cubic CsMgNbO4 in F-43m; DFT (r2SCAN); theoretical E_g: 4.65 eV
CsTlY2Te4 in P2/m; hybrid DFT (HSE06); theoretical E_g: 1.94 eV
tetragonal Sr2TaMoO6 in I4/m; r2SCAN+rVV10; theoretical E_g: 0.67 eV
Sc2Rh3Sn3 in P63/mcm; DFT (r2SCAN); theoretical E_g: 0.00 eV